First-principles data

| Compound | Space group | Method | Remark | net magnetic moment μ [μB per atom] |
|---|---|---|---|---|
| Sr3CdFe2O6 | C2/m | vdW-DF-cx | - | 0.51 |
| Al1 Mn3 | No. 225 | GGA-PBE | not the ground state; doubtful: the run may have ended in a false, metastable or unconverged electronic or spin state | 0.75 |